DFT results

Q: What does HISS give for F on O's site in hexagonal La2O3 in P-3m1 (on the O site with 6 La neighbours at a mean 2.73 Å, net spin 1 μB at charge 0 and 0 μB at charge -1, in a metastable form at charge -1) (remark: such values missed their lab check)?
A: The reorganisation energy λ for q = 0, starting at the q = -1 equilibrium geometry is 0.76 eV, the HR factor, q = 0, starting at the q = -1 geometry is 23, the effective vibrational quantum ħΩ at charge 0 along the generalized coordinate Q between charge states 0 and -1 is 25 meV and the effective vibrational quantum ħΩ at charge -1 along the generalized coordinate Q between charge states 0 and -1 is 24 meV.

Q: What does harmonic transition-state theory on rev-vdW-DF2 give for the CH3CH(CH3)NCHCH3* → CH3CH(CH3)NCCH3* + H* step on the (001) face of Al/Cu-terminated η2-CuAl, indexed with b < c < a (remark: this method missed its lab check on barriers)?
A: The decadic logarithm of the forward rate coefficient in s⁻¹ at 200 °C is 10.0, the decadic logarithm of the forward rate coefficient in s⁻¹ at 300 °C is 10.6, the decadic logarithm of the forward rate coefficient in s⁻¹ at 400 °C is 11.0, the log10 of the reverse rate constant in s⁻¹ at 300 °C, per site at unit coverages is 9.6 and the log₁₀ of the surface reaction probability per collision from the gas phase at 300 °C is 0.0.

Q: What does harmonic transition-state theory on RPBE//rev-vdW-DF2 give for RuOF4* → RuF4* + O* on Ru(0001) already carrying 23.6 × 10¹⁴ B adatoms/cm² (slab area 1.02 × 10⁻¹⁴ cm² per cell) (remark: the layer has a lower arrangement that the search missed; the surface itself rearranges; the layer rearranges into a higher form than its reference, and a lower one may exist; the search may have missed a lower arrangement of the layer; may be too fast, as any rise to the separated fragments isn't counted; further bonds break past the saddle)?
A: The log₁₀ of the surface reaction probability per collision from the gas phase at 300 °C is 0.0.

Q: What does r²SCAN give for cleavage on the (0001) plane of Zr in P63/mmc (cut between atomic planes 2.58 Å apart) (remark: not checked against measurements; r2SCAN probably overstates the clean faces' magnetism)?
A: The relaxed work of separation W_sep in the 1×1 surface cell (both surfaces combined) is 3.43 J m⁻², the ideal work of separation W_sep to create two unrelaxed surfaces is 3.53 J m⁻², the ideal cleavage strength (rigid separation) is 18.4 GPa, the opening displacement at peak traction is 0.95 Å and the rigid W_sep per broken bond is 0.67 eV.